First-principles data

Within r²SCAN, CrTaB2 (space group Amm2, no. 38) is found to have a nearest neighbours (B–B) of 1.80 Å, a nearest neighbours (Cr–B) of 2.26 Å and a nearest neighbours (Ta–B) of 2.32 Å. Within r²SCAN, lead diiodate (space group P21/c, no. 14) is found to have a distance to the next valence band of 0.00 eV. Fe2Cr (space group I4/mmm, no. 139) was studied in r²SCAN, where its permittivity at 633 nm (ε1) equals 8.9 and its permittivity at 633 nm (ε2) equals 23. Within r²SCAN, SrBe13 (space group Fm-3c) is found to have a reflectance (450 nm) of 47 %, a reflectance (550 nm) of 55 %, a reflectance (633 nm) of 54 % and a reflectance (650 nm) of 54 %. Within r²SCAN, IrRhZr2Ge2 (space group Pmc21, no. 26) is found to have an interband ε2 (3 eV) of 16 and an interband ε2 (5 eV) of 11. MnFeAl2 (space group I4/mmm) was studied in r²SCAN, where its plasma frequency equals 3.12 eV, its rms Fermi velocity equals 3.24 ×10⁵ m/s, its resistivity times mean free path equals 17.4 ×10⁻¹⁶ Ω m², its lowest plasma frequency equals 3.07 eV, its highest plasma frequency equals 3.23 eV and its resistivity times mean free path along best axis equals 17.4 ×10⁻¹⁶ Ω m². SnNiCoHf (space group F-43m, no. 216) was studied in r²SCAN, where its colour CIELAB (L*) equals 72, its colour CIELAB (a*) equals -3, its colour CIELAB (b*) equals 0.00 and its colour CIELAB (C*) equals 3. Within r²SCAN, In2Pd2SrBa (space group P-3m1, no. 164) is found to have a plasma frequency of 4.40 eV, a rms Fermi velocity of 6.15 ×10⁵ m/s, a resistivity times mean free path of 17.3 ×10⁻¹⁶ Ω m², a lowest plasma frequency of 2.60 eV, a highest plasma frequency of 5.07 eV and a resistivity times mean free path along best axis of 13.6 ×10⁻¹⁶ Ω m². C13H18N2O (space group P21, no. 4) was studied in r2SCAN+rVV10, where its elastic constant (C11) equals 19.3 GPa, its elastic constant (C12) equals 9.3 GPa, its elastic constant (C13) equals 5.6 GPa, its elastic constant (C22) equals 12.8 GPa, its elastic constant (C23) equals 8.8 GPa and its elastic constant (C33) equals 21.3 GPa. SnLaCsBr6 (space group P312, no. 149) was studied in r2SCAN+rVV10, where its quadrupole coupling size (La) equals 3.62 MHz, its highest NQR line (La) equals 0.775 MHz, its field gradient Vzz (Sn) equals -0.65 ×10²¹ V/m², its field gradient's asymmetry (Sn) equals 0.00, its field gradient Vzz (Br) equals 9.22 ×10²¹ V/m² and its field gradient's asymmetry (Br) equals 0.81. Within r²SCAN, Ni2Ca3Si4 (space group C2/m, no. 12) is found to have a shear modulus of 47.4 GPa, a Young's modulus of 119 GPa, a Poisson ratio of 0.25, a density of 3.28 g/cm³, a hydrostatic bulk modulus of 75.1 GPa and a universal anisotropy index of 0.50. Within r²SCAN, Rh5Hf4Mg (space group P4/mmm, no. 123) is found to have an electrons per atom (filled shells, Hf 5d) of 2.9, a band centre from the Fermi level (filled shells, Hf 5d) of -3.39 eV, an electrons per atom (filled shells, Rh 4d) of 8.4 and a band centre from the Fermi level (filled shells, Rh 4d) of -3.31 eV.